Calculated properties

Calculations on neutral Se on the Br site (site 1 of 2) in Tl2SeBr6 (I4/m) (36 atoms per supercell) with DSH yield a calculated gap between filled and empty levels of 1.820 eV, a net spin moment of the cell of 1 μB and a largest spin moment on one atom of 0.557 μB.